At the WC level, Hf3Au2 (I4/mmm, no. 139) shows a min. optical phonon freq. at Γ (imag. as negative) of 85.55 cm-1.
At the MACE-MPA-0 (machine-learned potential) level, Sb6WO12 (R-3) shows a B_0 of 19 GPa.
According to PET-MAD-S 1.6 (machine-learned potential), Rb2SeCl4Br2 (I4/mmm, no. 139) has a modulus of rigidity (Hill average) of 7.57 GPa, a VRH Young's modulus of 19.28 GPa, an elastic stiffness constant C11 of 24.28 GPa, an elastic stiffness constant C12 of 6.33 GPa, an elastic stiffness constant C13 of 11.45 GPa and an elastic stiffness constant C33 of 20.67 GPa.
At the PBEsol+D3(BJ) level, In4N3P (Cm) (remark: doubtful: it includes the strain energy of another functional's geometry) shows a formation energy of -0.1 eV/atom.
According to LDA, Si2CGe (Pmn21) (+2.4% uniaxial strain along [010]) has an electronic DOS in a window of about ±0.2 eV centered on the Fermi energy of 0.175 states/eV per atom, an energy difference ΔE with respect to the unstrained lattice of 5.384 meV per atom and a longitudinal stress in uniaxial tension (+) or compression (−) of 3.995 GPa.
According to N12, antiperovskite Sr3SnO ((001)-plane biaxial strain: -1.2%) has a min. optical phonon freq. at Γ (imag. as negative) of 87.80 cm-1.
At the HSE06 level, cubic barium chloride shows a calculated E_gap of 6.8 eV.
At the PBEsol level, Ba2Ag (Amm2) shows a Hill-averaged Poisson ratio of 0.294, a speed of sound (longitudinal, polycrystalline) of 2.436 km/s, an aggregate shear-wave velocity V_S of 1.316 km/s and a θ_D from the mean sound velocity of 123.6 K.
According to PBEsol, VFe2Cu (I-4m2) (on the lattice of VCuPd2) (remark: doubtful) has an electronic DOS in a window of about ±0.2 eV centered on the Fermi energy of 0.902 states/eV per atom, an average electron speed at the Fermi level of 2.343 10⁵ m/s, a spin polarization near the Fermi level of -57.28 % and a maximum local spin moment of 2.320 Bohr magnetons.
At the PBEsol level, Li5HF4 (R-3m, no. 166) ((0001)-plane biaxial strain: +3%) shows an energy difference ΔE with respect to the unstrained lattice of 6.692 meV per atom and an average of the two in-plane principal stresses (tension taken as positive) of 4.198 GPa.
According to LDA, beryllium selenide (BeSe) (P4/nmm, no. 129) (uniaxial strain ε = -0.5% along [100]) has an energy difference ΔE with respect to the unstrained lattice of 0.207 meV per atom and a longitudinal stress in uniaxial tension (+) or compression (−) of -0.669 GPa.
At the HSE06 level, Cu4Ni2Sn3Sb3 (R32, no. 155) shows an electronic DOS in a window of about ±0.4 eV centered on the Fermi energy of 0.328 states/eV per atom.